Q: What does a mean-field microkinetic model on RPBE//rev-vdW-DF2 (worse than guessing on published processes) give for MoSi2 thermal ALD using MoOCl4 as the first precursor and Si2H6 as the second, on the Mo/Si-terminated tetragonal MoSi2(110) substrate (doses: 10 Pa for 2 s then 100 Pa for 10 s, with 5 s purges) (remark: this model missed its lab check; some by-products' volatility is assumed; no growth of MoSi2; that may be false, as this functional puts deposition too far uphill; the amount may depend on the film's assumed reach)?
A: The net per-cycle Mo growth at 200 °C is 0.00 atoms/nm² and the net per-cycle Si growth at 200 °C is 0.00 atoms/nm².

Task: estimate the r²SCAN result for one sulfur atom introduced into the amorphous MoN structure (in one cell, at the most stable site, with nearby atoms Mo 2.39, Mo 2.44, Mo 2.52, Mo 2.54, Mo 2.60, N 2.73, Mo 2.77, Mo 2.90 Å away) (remark: a most stable site has a host atom moved to another place, and a lower one may have been missed; a learned potential made the glass).
Answer: net Bader charge of the sulfur atom -1.01 e, estimated partial volume per S atom 9.2 Å³ and maximum host-atom displacement d_max (found for nitrogen) 3.11 Å

Q: What does r2SCAN+rVV10 give for the band of the C-H stretch of CH3 bonded to Si and W (the lower in wavenumber of 2 such; 2 modes per cell) at the reacting site after the step SiMe3(NMe2) → SiMe3* + NMe2* on bare W(110) (1.1 nm² cell) (remark: such values missed their lab check in r2SCAN+rVV10; the product may have lower forms)?
A: The minimum harmonic wavenumber among the band's modes is 2565 cm^-1 and the highest harmonic normal-mode frequency within the band is 2586 cm^-1.

Q: What does r²SCAN give for an O atom (bonded to 3 Ga; 2.89 Å from the defect) at an O vacancy (charge 0; the missing O was bonded to 1 In and 2 Ga; nearest metals Ga at 1.4 Å, Ga at 1.5 Å, In at 3.3 Å, In at 3.4 Å and Ga at 3.5 Å) in amorphous In-Ga-Zn-O (In:Ga:Zn = 1:2:1) (remark: not checked against measurements; a learned potential made the glass; includes a lasting rearrangement of the glass; with the core hole its sign may differ)?
A: The initial-state O 1s core-level binding energy shift relative to the O average in the defect-free film is 0.36 eV and the change in the atom's initial-state O 1s binding energy on introducing the defect is 0.41 eV.

Q: What does r²SCAN give for (011) cleavage of titanium disilicide in Cmcm, No. 63 (C49 structure, a < c < b, corrugated cleavage plane with the two sides interlocking by 0.40 Å, Si-terminated on both sides) (remark: this cut was chosen for its relaxed work, and a flat one may break fewer bonds)?
A: The broken-bond density is 36.5 per nm².

Task: estimate the RPBE+D4 result for C diffusion along the coincidence interface of Ir(111) with two sheets of graphene (matched at 13:16 surface cells, rotated by 13.9°, graphene strained by -0.5% and -0.5%) (remark: the same calculation in r2SCAN missed its lab check; an idealized interface).
Answer: migration activation energy Em of the C interstitial along [-101] 0.96 eV and migration activation energy Em of the C interstitial along [1-21] 0.96 eV

Task: estimate the rev-vdW-DF2//r2SCAN+rVV10 result for the reaction O-Ta(NMe2)4* + N2H4 → O-Ta(NMe2)3(NHNH2)* + HNMe2 (co-reactant's ligand exchange; following O-H* + Ta(NMe2)5 → O-Ta(NMe2)4* + HNMe2; the grafted Ta is bonded to one O of the surface) on α-cristobalite SiO2(101) with a single-silanol surface concentration of 4.9 × 10¹⁴ cm⁻² (computational cell spanning 1.63 nm^2) (remark: not checked against measurements).
Answer: E_ads before reaction (negative = bound) -0.67 eV, ΔE from infinitely separated reactants to infinitely separated products -0.21 eV, ΔE_rxn (separated reactants → separated products, best site found) -0.52 eV, energy of reaction with all products still adsorbed, relative to the isolated reactants -1.20 eV and energy cost of releasing the product molecule from the surface into the gas phase 0.99 eV

Task: estimate the r²SCAN result for an O atom (bonded to 2 In and 2 Zn; to 2 In and 1 Zn without the defect; 2.70 Å from the defect) at an O vacancy holding one H (charge -1; as H on metal; the missing O was bonded to 3 In; nearest metals In at 1.7 Å, In at 1.9 Å, In at 2.2 Å, In at 3.3 Å and In at 3.7 Å) in amorphous indium-zinc oxide (2:1 In:Zn) (remark: such values missed their lab check; a learned potential made the glass; it may ionize in a larger cell; metals trap two of the electrons, and in HSE06 such forms are almost never as stable as charge +1).
Answer: ¹⁷O quadrupolar coupling constant C_Q -2.47 MHz and electric field gradient asymmetry parameter 0.84